DFT results

MEAM (force field) predicts that VNi8 in I4/mmm has an elastic constant C44 of 119.9 GPa, a Poisson's ratio (Hill average) of 0.279, a longitudinal speed of sound in a polycrystal of 6.176 km/s, a transverse speed of sound in a polycrystal of 3.419 km/s and an elastic Debye temperature of 503.6 K.